Compound & System & Method & Remark & Segregation energy of Ce from the film's middle, negative if favorable [eV per Ce] \\
\hline
free-standing (101) slab of tetragonal (P42/nmc) Hf0.5Zr0.5O2 with 6 cation layers & indexed on a 3.6 × 3.6 × 5.2 Å cell, Hf and Zr in alternate planes, bare, doped with 1 Ce for Hf per 45 Å² cell, dopants in the outermost cation layer & LDA on r²SCAN+rVV10 geometries & the same calculation in r2SCAN+rVV10 missed its lab check & -1.067 \\
slab model of the monoclinic ZrO2 (001) surface (P21/c, free-standing, 6 cation layers) & 2x1 cell, bare film, Ce-doped at 1 Zr sites, cell area 54 Å², dopants at the surface cation sites & r²SCAN on r²SCAN+rVV10 geometries & the same calculation in r2SCAN+rVV10 missed its lab check & -0.850 \\